* Mg2ZrRh (I4/mmm, no. 139): PBEsol energy of formation -0.34 eV/atom
* ordered Hf0.75Zr0.25Se1.5Te0.5 (Cm, no. 8), ultrathin sheet, 1L: r2SCAN+D3(BJ) energy of formation -1.33 eV/atom
* Hf3TaSiC (Aem2): PBEsol energy of formation -0.45 eV/atom
* WCoPt (Imm2, no. 44): r2SCAN energy of formation -0.05 eV/atom
* In5Sn3 (P4/mmm, no. 123): r2SCAN+SOC (remark: doubtful: it includes the strain energy of another functional's geometry) energy of formation 0.09 eV/atom
* Zr12C6AsP2Se3 (P-62m, no. 189): r2SCAN energy of formation -1.33 eV/atom
* Ti2Fe3Sb2 (R3m, no. 160): r2SCAN energy of formation -0.22 eV/atom
* Pd2Si (P-62m, no. 189): MACE-MPA-0 (machine-learned potential) energy of formation -0.69 eV/atom; vs measured: formation enthalpy = -240 kJ/mol, or -0.828 eV/atom (298 K)
* CrIr2 (Cmcm, no. 63): r2SCAN energy of formation -0.12 eV/atom
* Pr2Ni2O3N (Fmmm, no. 69): PBEsol energy of formation -1.92 eV/atom
* AlB2-type TaB2 (P6/mmm, no. 191): PBEsol energy of formation -0.71 eV/atom; vs measured: formation enthalpy = -50.2 kcal/mol
* GdNi4In (F-43m, no. 216): r2SCAN energy of formation -0.34 eV/atom
* K2PtCl6-type Rb2HfCl6: PBEsol energy of formation -2.05 eV/atom
* Au12ZnCu3 (Im-3m): SG4 energy of formation -0.06 eV/atom
* ordered In0.8Ga0.2As0.6Sb0.4 (R3m, no. 160): r2SCAN energy of formation -0.28 eV/atom
* Ca6HfSe6S2 (I4/mmm, no. 139): PBEsol energy of formation -1.93 eV/atom